Computed values

LaAu3Zn9 in C2/m by r²SCAN → states at Fermi level with spin-orbit coupling 0.40 per eV per atom
La5RuTe2 in Pbam, no. 55 by r2SCAN+rVV10 → electrons per atom (filled shells, La 5d) 2.3, band centre from the Fermi level (filled shells, La 5d) -1.90 eV, electrons per atom (filled shells, La 4f) 0.2, band centre from the Fermi level (filled shells, La 4f) -1.71 eV, electrons per atom (filled shells, Ru 4d) 7.2, band centre from the Fermi level (filled shells, Ru 4d) -2.31 eV
C12H20MnN6O8S2 in C2/m, no. 12 by r2SCAN+rVV10 shifted to the HSE06 gap → refractive index at long wavelengths 1.75, electronic permittivity 3.06, refractive index at 589 nm 1.81, birefringence at long wavelengths 0.556, birefringence at 589 nm 0.643, onset of direct absorption at 1 per μm 2.88 eV
Bi2PtRuZr2 in I-42d, no. 122, 99Ru Mössbauer effect by r²SCAN → isomer shift against Ru metal (Ru) -0.40 mm/s, quadrupole coupling (Ru) 0.04 mm/s, field gradient Vzz (Ru) 0.48 ×10²¹ V/m², field gradient's asymmetry (Ru) 0.00
N4Ti6Zn in Cmcm, no. 63 by r²SCAN → states at the Fermi level per eV per atom of its element (Zn 3d) 0.029, states at the Fermi level per eV per atom of its element (Ti 3d) 0.77, states at the Fermi level per eV per atom of its element (N 2p) 0.056
GaZr5 in Cmmm, no. 65 by r²SCAN → unscreened plasma energy of free electrons 3.13 eV, least unscreened plasma energy over polarisations 3.05 eV, lowest plasmon 16.45 eV, plasmonic quality −ε1/ε2 at 633 nm 0.23, sunlight absorbed by an opaque piece 37 %, daylight through a 10 nm film 21 %
Cu2S5Sb2 in C2/m, no. 12 by r2SCAN+rVV10 (remark: metallic, and in good metals electrons carry most of the heat) → bulk over shear modulus 2.67, longitudinal sound speed 3.55 km/s, transverse sound speed 1.77 km/s, mean sound speed 1.99 km/s, Debye temperature 213 K, minimum lattice thermal conductivity 0.51 W/(m K)
LaY2Al in Immm by r²SCAN → field gradient Vzz (Al) 0.15 ×10²¹ V/m², field gradient's asymmetry (Al) 0.48, quadrupole coupling size (Al) 0.545 MHz, highest NQR line (Al) 0.157 MHz
Ca2Zn2Sn3 in Cmcm by r²SCAN → interband ε2 (3 eV) 16, interband ε2 (5 eV) 5.0
BiTm in Fm-3m, no. 225 by r2SCAN+rVV10 → states at the Fermi level per eV per atom of its element (Tm 5d) 0.14, states at the Fermi level per eV per atom of its element (Bi 6s) 0.001, states at the Fermi level per eV per atom of its element (Bi 6p) 0.078
Ca2CeH8 in Immm by r²SCAN → field gradient Vzz (Ca) 0.85 ×10²¹ V/m², field gradient's asymmetry (Ca) 0.18, quadrupole coupling size (Ca) 0.843 MHz, highest NQR line (Ca) 0.180 MHz, field gradient Vzz (Ce) 6.67 ×10²¹ V/m², field gradient's asymmetry (Ce) 0.41
AuLiPbS2 in P2/c, no. 13 by r²SCAN → distance to the next valence band 0.77 eV
Ga2O5Sr2 in Pbca, no. 61 by r²SCAN → bulk over shear modulus 1.79, longitudinal sound speed 5.25 km/s, transverse sound speed 2.97 km/s, mean sound speed 3.30 km/s, Debye temperature 405 K, minimum lattice thermal conductivity 1.1 W/(m K)
clinopyroxene CaZnGe2O6 in C2/c by r²SCAN → gap slope with pressure 11.6 meV/GPa, theoretical gap slope with log volume -1.21 eV, theoretical least direct gap slope with log volume -1.90 eV, hydrostatic bulk modulus 104 GPa
B2Na2O6Sn in R-3, no. 148 by HSE → theoretical band gap 5.29 eV
Br8KNaPu2 in P2/m, no. 10 by r2SCAN+U → quadrupole coupling size (Na) 1.96 MHz, highest NQR line (Na) 1.00 MHz
Nb3O6Zr in R-3, no. 148 by r²SCAN → hole mass (in the ab plane) 2.1 m_e, hole mass (along c) 5.0 m_e
CsNa2Y2(BO3)(PO4)2 in Cmcm by r²SCAN → hole mass (along c) 1.0 m_e, hole mass (along a) 16 m_e, hole mass (along b) 26 m_e
CrFe2GaN in C2/m, no. 12 by r²SCAN → resistivity times mean free path along worst axis 26.9 ×10⁻¹⁶ Ω m²
RbNa2PdO2 in Pnnm by r²SCAN → formation energy -1.06 eV/atom
AsBr3Zn3 in Pm, no. 6 by r2SCAN+rVV10 → mean Bader charge (Zn) 0.80 e, mean Bader charge (As) -0.76 e, mean Bader charge (Br) -0.55 e
MoZnZr2 in P4/mmm, no. 123 by r²SCAN → field gradient Vzz (Zr) 4.27 ×10²¹ V/m², field gradient's asymmetry (Zr) 0.00, quadrupole coupling size (Zr) 18.2 MHz, highest NQR line (Zr) 5.45 MHz, field gradient Vzz (Mo) 8.03 ×10²¹ V/m², field gradient's asymmetry (Mo) 0.00
Pd2RhSn2 in Cmc2_1, no. 36 by r²SCAN → volume 17.2 Å³/atom
Cu3F12LiRb4 in I4/mmm, no. 139 by r²SCAN → hole mass (in the ab plane) 0.64 m_e, hole mass (along c) 4.6 m_e